DFT results

Al2In3P4Sb [R3m]
functional: PET-MAD-S 1.6 (machine-learned potential)
remark: without LO-TO splitting
top zone-centre optical mode: 421 cm^-1